Simulation summary

Formula & System & Functional & Remark & Result \\
\hline
thermal ALD of RuAl on Al-terminated RuAl(100) from Ru(C6H6)(chd), then AlH(CH3)2 & doses: 10 Pa for 2 s then 100 Pa for 10 s, with 5 s purges, chd: 1,3-cyclohexadiene & a mean-field microkinetic model on rev-vdW-DF2 (worse than guessing on published processes) & this model missed its lab check; growth from the precursor alone may be false; the model has no sink for the precursor's carbon, so any that stays limits growth; the cycles deposit an excess of the co-reactant's metal, with solid C favoured; the co-reactant alone keeps depositing its own metal & net Al growth per cycle at 300 °C 26 atoms/nm²; net Ru growth per cycle at 300 °C 0.040 atoms/nm² \\
thermal ALD of Al$_{3}$Ti on Al-terminated Al$_{3}$Ti(110) using Ti(N(CH$_{3}$)$_{2}$)4 followed by Al(CH$_{3}$)$_{3}$ & doses: 10 Pa for 2 s then 100 Pa for 10 s, with 5 s purges & a mean-field microkinetic model on optB88-vdW//rev-vdW-DF2 (worse than guessing on published processes) & this model missed its lab check; the model has no sink for the precursor's carbon, so any that stays limits growth; saturation is unsure, as dense layers rebuild the surface; no growth of Al3Ti, with solid TiC favoured; that may be false, as this functional puts deposition too far uphill & net Al growth per cycle at 100 °C 0.00 atoms/nm²; net Ti growth per cycle at 100 °C 0.00 atoms/nm²; net Al growth per cycle at 200 °C 0.00 atoms/nm²; net Ti growth per cycle at 200 °C 0.00 atoms/nm² \\